| Crystal | Space group | Case | Method | Remark | Result | experimental value |
|---|---|---|---|---|---|---|
| monoclinic ZnInSiN$_3$ | #9 | - | PET-OMAD-S (machine-learned potential) | - | atomic volume 12 A^3/atom | - |
| monoclinic CsUO$_3$Br | #11 | +1% [010] uniaxial strain | r2SCAN | - | atomic volume 25 A^3/atom | - |
| Ir4Bi4TeS3 | R3 | - | LAK | - | effective mass of electrons 0.55 m_e | - |
| rhombohedral Ba$_2$LaTaO$_6$ | #148 | (11$\bar{2}$0) in-plane biaxial strain of -1% | HSE06 | doubtful: the cells may differ in a second way, such as a distortion that only some of them made, so their differences needn't come from the stated change | effective mass of electrons 0.74 m_e | - |
| tetragonal Ti$_3$VRh$_4$ | #139 | - | HSE06 | doubtful: it includes the strain energy of another functional's geometry | E$_{form}$ -0.9 eV atom⁻¹ | - |
| monoclinic MnGeBr$_4$ | #12 | - | rVV10 | - | calculated energy band gap 1.6 eV | - |
| monoclinic Na$_3$SiTe$_3$ | #12 | - | HLE17 | doubtful | harmonic mean of the directional hole effective masses 1.161 m_e | - |
| CrCo4Rh2Pd | P-4m2 | - | PBEsol | doubtful | magnetic moment per atom 0.7 μB/atom | - |
| rhombohedral SnS$_2$ | #166 | P = 2 GPa | HSE06+D3(BJ) | - | calculated direct gap E$_g$,dir 2.476 eV | SnS2 (CdI2 type (C6), P-3m1) at ambient pressure: smallest direct gap = 2.88 eV (direct transition, optical absorption) |
| cubic HfMnRhGe | #216 | - | HSE06 | - | atomic volume 14 A^3/atom | - |
| trigonal GeSiC | #164 | (0001) in-plane biaxial strain of -2.4% | LDA | - | calculated energy band gap 0.0 eV | - |
| trigonal Mo$_3$Co$_2$NiSi$_3$ | #156 | - | HSE06 | - | calculated energy band gap 0.0 eV | - |